First-principles data

- TaP (I41md): DFT (r2SCAN) lowest ω_opt(Γ) (< 0 if imaginary) 142.2 cm-1
- PbMgC2O6 (R-3): hybrid DFT (HSE06) lowest ω_opt(Γ) (< 0 if imaginary) 84.86 cm-1
- Zr2N (#141), +3% biaxial strain in the (001) plane: HSEsol lowest ω_opt(Γ) (< 0 if imaginary) 168.5 cm-1
- rock salt titanium nitride (#225), +2% biaxial strain in the (111) plane: hybrid DFT (HSE06) lowest ω_opt(Γ) (< 0 if imaginary) 513.4 cm-1
- Mg4Au4Al3Ga (P-43m): DFT (r2SCAN) lowest ω_opt(Γ) (< 0 if imaginary) 73.61 cm-1
- L12 Fe3Ge, -0.8% biaxial strain in the (001) plane: SevenNet-l3i5 (machine-learned potential) lowest ω_opt(Γ) (< 0 if imaginary) 117.7 cm-1
- Lu2TeS (#160), on the lattice of Sc2TeS: DFT (PBEsol) lowest ω_opt(Γ) (< 0 if imaginary) 124.8 cm-1
- Zr2Ir3Cd2 (#166): hybrid DFT (HSE06) lowest ω_opt(Γ) (< 0 if imaginary) 75.90 cm-1
- Ag2CdSnTe4 (#121): DFT (LDA) lowest ω_opt(Γ) (< 0 if imaginary) 23.77 cm-1
- Ca2SnF8 (#12), +2.25% shear strain between [010] and [001]: DFT (r2SCAN) lowest ω_opt(Γ) (< 0 if imaginary) 109.2 cm-1, average electronic part of the relative permittivity 2.167, isotropically averaged refractive index n(λ → ∞) 1.472
- GeSi4 (C2/m): DFT (PBEsol) lowest ω_opt(Γ) (< 0 if imaginary) 90.50 cm-1, orientation-averaged phonon thermal conductivity at 300 K 46.20 W/mK, κl,avg (300 K, no isotope scattering) 50.48 W/mK; vs lab value: Si0.8Ge0.2 (alloy, Fd-3m): thermal conductivity 9 W/(m K) (298 K, bulk alloy, approximate)
- arsenopyrite-type FeAsTe, -3% uniaxial strain along [010]: hybrid DFT (HSE06) lowest ω_opt(Γ) (< 0 if imaginary) 109.2 cm-1
- Ag2CuPS4 (#82): DFT (r2SCAN) lowest ω_opt(Γ) (< 0 if imaginary) 17.13 cm-1, average electronic part of the relative permittivity 7.351, isotropically averaged refractive index n(λ → ∞) 2.711
- Ca3W2N6 (#139): PET-MAD-S 1.6 (machine-learned potential) lowest ω_opt(Γ) (< 0 if imaginary) -36.92 cm-1
- thiophosphoryl fluoride (#31), at 1 GPa: PBEsol+D3 lowest ω_opt(Γ) (< 0 if imaginary) 65.19 cm-1
- ZrTe (P-6m2), +1.5% uniaxial strain along [11-20]: hybrid DFT (HSE06) lowest ω_opt(Γ) (< 0 if imaginary) 207.4 cm-1